{"formula": "amorphous phase of In-Ga-Zn-O with 1:1:4 cation stoichiometry", "case": "O atom (bonded to 4 Zn; 3.17 Å from the defect) at an O vacancy with one H 2.1 Å away (charge -1; as H on metal; the missing O was bonded to 1 Ga and 2 Zn; the metals nearest to the vacant site are Ga at 1.5 Å, Zn at 1.6 Å, Zn at 1.9 Å, Ga at 3.3 Å and Zn at 3.4 Å)", "xc": "r2SCAN meta-GGA", "remark": "such values missed their lab check; a learned potential made the glass; it may ionize in a larger cell; metals trap two of the electrons, and in HSE06 such forms are almost never as stable as charge +1", "C_Q (e²qQ/h) of ¹⁷O [MHz]": 1.37, "quadrupolar asymmetry": 0.20}
{"formula": "gaseous LaEt2(OH)", "case": "name: diethyl(hydroxo)lanthanum", "xc": "ωB97X-D3(BJ)", "Hirshfeld charge on La [e]": 0.85, "Hirshfeld partial charge of each Et group [e]": -0.25, "Hirshfeld charge of the hydroxo ligand [e]": -0.36}
{"formula": "the reaction CH2CNH* → CH2CN* + H* on Hf/N-terminated HfN(100)", "xc": "harmonic transition-state theory on rev-vdW-DF2", "remark": "this method missed its lab check on barriers", "log10 k_f(200 °C) in s⁻¹": 3.3, "log10 k_f(300 °C) in s⁻¹": 5.1, "log10 k_f(400 °C) in s⁻¹": 6.4, "log10 of the site-normalized backward rate constant in s⁻¹ at unit coverages, 300 °C": -1.1, "log10 of the probability of reaction per surface impingement from the gas at 300 °C": 0.0}
{"formula": "sapphire (aluminum oxide)", "case": "ruthenium atom occupying an aluminum lattice site, charge 0, spin 1/2, about C3 symmetry, nucleus: Ru with 6 O at 2.00 to 2.03 Å, part of the defect and with the most spin", "xc": "r²SCAN on HSE06 geometries", "remark": "not checked against measurements", "¹⁰¹Ru NQCC (eQV_zz/h) [MHz]": 203}
{"formula": "Mo", "sg": "Im-3m", "case": "cleavage through a sheet of interstitial F in the (100) plane, 2.52 F per nm² or 1 per 4 primitive cells of the plane, neutral cell, cut between atomic planes 1.58 Å apart", "xc": "PBEsol on rescaled r²SCAN geometries", "remark": "not checked against measurements; may be of another magnetic state", "change in relaxed work of separation per F atom (bulk-to-surface segregation energy, negative if embrittling) [eV]": -5.97, "relative shift of the relaxed separation work from the pure-crystal value [%]": -34.5, "relaxed W_sep (total for the two surfaces) [J/m^2]": 4.64}
{"formula": "the aqueous cleavage of the Ge-Ge bond of Ge(GeH3)3-GeH3 (a cluster model of germanium) by water (helped by H3PO4)", "case": "3 further explicit waters, etchant at 1 mol/L, direct path with no adduct", "xc": "PBE0-D3(BJ)/SMD//B3LYP-D4", "remark": "this method missed its lab check; a structure keeps a stray imaginary mode", "ΔG(separated reactants → product complex) at 25 °C [kJ mol⁻¹]": 67.4}
{"formula": "gaseous PHBr2", "case": "name: dibromophosphine", "xc": "binary-encounter-Bethe (BEB) theory on G0W0 levels//ωB97X-D3(BJ)", "remark": "not checked against measurements", "total ionization cross section at an incident electron energy of 10 eV [Å²]": 0.0133, "total ionization cross section at an incident electron energy of 12 eV [Å²]": 0.739, "total ionization cross section at an incident electron energy of 15 eV [Å²]": 2.79, "total ionization cross section at an incident electron energy of 20 eV [Å²]": 6.05, "total ionization cross section at an incident electron energy of 30 eV [Å²]": 9.99, "total ionization cross section at an incident electron energy of 50 eV [Å²]": 12.5}
{"formula": "O migration toward the Si/Ti-terminated (0001) face of Ti5Si3 from just beneath it", "case": "O coverage 10.4 atoms/nm² (5 per cell), most weakly bound atom moving from its most stable subsurface site (depth ≤ 2.15 Å) to its most stable surface site, the rest staying adsorbed", "xc": "r²SCAN+rVV10 + harmonic transition-state theory on rescaled rev-vdW-DF2 geometries and vibrations", "remark": "not checked against measurements; the slab may have a lower magnetic state; the saddle leads to a state with another adatom moved", "log₁₀ k (T = 200 °C, k in s⁻¹)": -14.9, "log₁₀ k (T = 300 °C, k in s⁻¹)": -10.1, "log₁₀ k (T = 400 °C, k in s⁻¹)": -6.7}
{"formula": "bare β-Si3N4(0001)", "case": "surface Si atom (bonded to 3 N, and to Cl of the adsorbate; 0.3 Å below the adsorbate-free surface's top heavy atom; Si-N 1.60 to 1.77 Å, Si-adsorbate Cl 2.19 Å) beside intact adsorbed Si2Cl6, coverage 0.67 per nm²", "xc": "r²SCAN ΔSCF on r²SCAN+rVV10 geometries", "remark": "its lab check passed, but had no case like this; the surface is metastable, as it has a lower form; partly dissociated, with a bond stretched by over 18%; at best metastable, as a reacted form is lower", "Si 2p3/2 BE (vs. E_vac of the adsorbate-free surface, one-point calibration to experiment) [eV]": 106.91, "ΔBE(Si 2p3/2) vs. the substrate peak [eV]": 0.10, "Si 2p3/2 CLS in the initial-state approximation, relative to the substrate peak [eV]": 0.15, "final-state (screening) contribution to the Si 2p3/2 binding energy shift from the substrate line [eV]": -0.05}
{"formula": "amorphous phase of In-Ga-Zn-O with 1:3:2 cation stoichiometry", "case": "Ga atom (bonded to 4 O; 1.93 Å from the defect) at an O vacancy (charge +2; the missing O was bonded to 2 Ga and 1 Zn; nearest metals Ga at 1.9 Å, Zn at 2.1 Å, Ga at 2.6 Å, Ga at 3.2 Å and Zn at 3.3 Å)", "xc": "HSE06 on r²SCAN geometries", "remark": "such values missed their lab check; a learned potential made the glass", "⁷¹Ga C_Q [MHz]": 32.7}
{"formula": "low-density a-InGaZnO4 (ρ = 5.24 g/cm³)", "case": "O atom (bonded to 1 In, 1 Ga and 1 Zn; to 1 In, 1 Ga and 2 Zn without the defect; 2.93 Å from the defect) at an O vacancy with one H 2.8 Å away (charge -1; as H on metal; the missing O was bonded to 2 Ga and 2 Zn; the metals nearest to the vacant site are Ga at 1.5 Å, Ga at 1.6 Å, Zn at 2.5 Å, Zn at 2.8 Å and Ga at 3.6 Å)", "xc": "LAK on r²SCAN geometries", "remark": "such values missed their lab check; a learned potential made the glass; metals trap two of the electrons, and in HSE06 such forms are almost never as stable as charge +1", "C_Q (e²qQ/h) of ¹⁷O [MHz]": 4.03}
{"formula": "bare r-TiO2(110) (r = rutile)", "case": "ligand transfer O* + SiF4 → O-SiF3* + F*, which hands F to a top Ti atom (originally bonded to 5 O), 1.15 nm² supercell", "xc": "r²SCAN+rVV10", "remark": "not checked against measurements; sensitive to the slab's thickness", "adsorption energy E_ads prior to reaction, with negative values for exothermic adsorption [eV]": -0.71, "energy of the product relative to the separated reactants [eV]": -1.62}
{"formula": "Si–N scission of a water-solvated silicon nitride cluster (Si(OH)2F-NHSiH3) by H3PO4 in combination with the H3O⁺ cation", "case": "3 more waters included explicitly, 1 mol dm⁻³ etchant with its components already associated, proceeds associatively", "xc": "ωB97M-V/SMD//B3LYP-D4", "remark": "this method missed its lab check", "ΔG of the reactant complex vs. separated reactants (25 °C) [kJ mol⁻¹]": 28.1, "G(TS1) − G(separated reactants) for Si–O formation at 25 °C [kJ mol⁻¹]": 28.2, "ΔG_IM relative to the sum of the isolated reactants (adduct intermediate, T = 25 °C) [kJ mol⁻¹]": 10.7, "ΔG‡ of TS2 (Si–N scission with 2 H transfers, 25 °C) measured from the separated reactants [kJ mol⁻¹]": 23.2, "ΔG(separated reactants → product complex) at 25 °C [kJ mol⁻¹]": -38.6}
{"formula": "Ni atom inserted into amorphous As2Se3", "case": "lowest-energy site per supercell, averaged over supercells", "xc": "HSE06 on r²SCAN geometries", "remark": "not checked against measurements; a learned potential made the glass; the guest binds to a flaw of the glass in some cells; this method may prefer other sites; charge or spin leaves the guest in some cells; an electronic state is unsure", "ε(+3/+2) − E_v [eV]": 0.18}
{"formula": "iridium oxide (IrO2)", "sg": "P4_2/mnm, tetragonal", "case": "Ge solute, chemical potentials bounded by the elemental phases or spontaneous vacancy formation, competing compounds not considered", "xc": "PBEsol on r²SCAN geometries", "remark": "not checked against measurements", "Ir-rich equilibrium activation enthalpy of interstitial diffusion, with its most stable site as the zero of energy [eV]": 6.81, "O-rich equilibrium activation enthalpy of interstitial diffusion, with its most stable site as the zero of energy [eV]": 9.46}
{"formula": "cubic BAs", "sg": "F-43m", "case": "Sc on B's site, charge 0, atom: B with 4 As at 2.04 to 2.11 Å and 1 Sc at 2.67 Å, 2.7 Å from the defect", "xc": "HSE06 ΔSCF on r²SCAN geometries", "remark": "such values missed their lab check, which had only other elements; one k-point can split like atoms by about 0.3 eV", "B 1s core-level shift relative to the perfect crystal [eV]": 0.24}